## EuOs<sub>2</sub>Si<sub>2</sub> (space group I4/mmm, tetragonal), face: (0 0 1)
r²SCAN, with faces that a learned potential relaxed and DFT didn't results
formation energy of a 5 nm particle, from slabs that a learned potential relaxed and DFT didn't: -0.341 eV per atom

## Sr<sub>3</sub>Cu<sub>2</sub>As<sub>2</sub>F<sub>2</sub> (space group R-3m, rhombohedral)
r²SCAN, with faces that a learned potential relaxed and DFT didn't results
formation energy of a 5 nm particle, from slabs that a learned potential relaxed and DFT didn't: -1.884 eV per atom

## PdZr2SnTe2 (space group P-4m2)
r²SCAN, with faces that a learned potential relaxed and DFT didn't results
formation energy of a 5 nm particle, from slabs that a learned potential relaxed and DFT didn't: -0.614 eV per atom

## ZrSiSe (space group P4/nmm), face: (0 0 1)
r²SCAN, with faces that a learned potential relaxed and DFT didn't results
formation energy of a 5 nm particle, from slabs that a learned potential relaxed and DFT didn't: -1.032 eV per atom